{"formula": "amorphous ternary oxide containing gallium and zinc in a mole ratio of 1 to 2", "case": "O vacancy (charge +1)", "xc": "HSE06 on r2SCAN geometries", "remark": "not checked against measurements; a learned potential made the glass; such forms are almost never the stable ones; some sites may ionize in a larger cell; some sites aren't minima in HSE06", "standard deviation σ of the entire electron paramagnetic resonance spectrum due to indium, gallium and hydrogen hyperfine splittings, mean of 26 sites [mT]": 51.5, "lowest root-mean-square width of the overall ESR hyperfine envelope from In, Ga and H nuclei among 26 sites [mT]": 1.0, "rms width of the whole ESR spectrum from In, Ga and H hyperfine splittings (largest of 26 sites) [mT]": 151.0, "site-to-site scatter (1σ, 26 sites) in the standard deviation of the entire EPR pattern arising from In, Ga and H hyperfine interactions [mT]": 38.3}